Calculated properties

Ca3ZnO (space group R-3m), F substituting for O, 1 in 7 / r2SCAN meta-GGA / a-axis length: 6.817 Å / c lattice constant: 8.351 Å / doped-site bond distance d_avg, averaged over the 6 nearest neighbours: 2.507 Å / ΔV/V (per-atom volumes): 1.089 %